DFT results

harmonic transition-state theory on r2SCAN+rVV10//rev-vdW-DF2 run on the reaction Hf(NH2)CpCl* → HfCp(NH)Cl* + H* on Hf/N-terminated HfN(100) (remark: the same calculation in rev-vdW-DF2 missed its lab check on barriers; the barrier may be too low, as DFT didn't follow the whole path) finished: log10 of the forward rate constant in s⁻¹ at 200 °C = 4.1, log10 of the forward rate constant in s⁻¹ at 300 °C = 5.7, log10 of the forward rate constant in s⁻¹ at 400 °C = 6.8, log10 of the reverse reaction rate per site in s⁻¹ at unit coverages and 300 °C = -0.6